First-principles data

crystal & case & functional & remark & result \\
\hline
SiO$_{2}$(101) surface (α-cristobalite) bearing 4.9 OH/nm² as single silanols & reaction O-SiHCl2* + H2O → O-SiHCl(OH)* + HCl (co-reactant's ligand exchange; following O-H* + SiHCl3 → O-SiHCl2* + HCl; the grafted Si is bonded to one O of the surface), in-plane supercell area 1.63 nm² & transition-state theory on rev-vdW-DF2//r²SCAN+rVV10 & r2SCAN+rVV10 missed its lab check on barriers & log10 of the rate constant of crossing the barrier in s⁻¹ (from the adsorbed state, 300 °C) 7.9; log10 of the rate constant of crossing the barrier in s⁻¹ (from the adsorbed state, 400 °C) 8.6 \\
clean Ge(001)-2×1 & reaction SnCl2(g) → SnCl2* (addition to dangling bonds; the Sn atom bridges the two sites) at neighbouring atoms of two dimers in one row (bare Ge and bare Ge), 2.56 nm² cell & transition-state theory on RPBE//r²SCAN+rVV10 & r2SCAN+rVV10 missed its lab check on barriers; a barrierless path may exist; a lower path may exist; the saddle may be that of another motion & log10 of the rate constant of crossing the barrier in s⁻¹ (from the adsorbed state, 300 °C) 9.9; log10 of the rate constant of crossing the barrier in s⁻¹ (from the adsorbed state, 400 °C) 10.4; log10 of the rate constant of crossing the barrier in s⁻¹ (from the adsorbed state, 500 °C) 10.7 \\
β-Si$_{3}$N$_{4}$(0001) (NH$_{2}$: 6.0/nm², NH: 6.0/nm²) & reaction N-H* + SiH3(NsBu2) → N-SiH3* + HNsBu2 (first ligand exchange; NsBu2 = di-sec-butylamido), A$_{cell}$ = 1.50 nm² & transition-state theory on HSE06-D3(BJ)//r²SCAN+rVV10 with a ωB97M-V cluster correction & r2SCAN+rVV10 missed its lab check on barriers & log10 of the rate constant of crossing the barrier in s⁻¹ (from the adsorbed state, 100 °C) -7.0; log10 of the rate constant of crossing the barrier in s⁻¹ (from the adsorbed state, 200 °C) -2.9; log10 of the rate constant of crossing the barrier in s⁻¹ (from the adsorbed state, 300 °C) -0.2; log10 of the rate constant of crossing the barrier in s⁻¹ (from the adsorbed state, 400 °C) 1.6 \\
Si(001)-(2×1) with all other surface sites capped by H & reaction AsHC(CH3)3* → AsH2* + CH2C(CH3)2(g) (β-hydride elimination; the group's β H atom goes to the As atom that bore the alkyl) at the two atoms of one dimer (Si-AsHC(CH3)3 and Si-H), in-plane supercell area 2.36 nm² & transition-state theory on r²SCAN+rVV10 & not checked against measurements; a lower path may exist; a spin crossing wasn't calculated; a structure isn't fully relaxed; the saddle may be that of another motion & log10 of the rate constant of crossing the barrier in s⁻¹ (400 °C) 2.8; log10 of the rate constant of crossing the barrier in s⁻¹ (600 °C) 6.4; log10 of the rate constant of crossing the barrier in s⁻¹ (800 °C) 8.6; log10 of the rate constant of crossing the barrier in s⁻¹ (1000 °C) 10.2 \\